Hf3Ti3Al2 (Pmm2), 1 + 1 superlattice
functional: rMS-RPBEl
remark: doubtful: it includes the strain energy of another functional's geometry
formation energy per atom: -0.2 eV per atom

intermetallic Nb2Ir3Ru3 (#187), 1:1 superlattice
functional: WC
remark: doubtful: it includes the strain energy of another functional's geometry
formation energy per atom: -0.4 eV per atom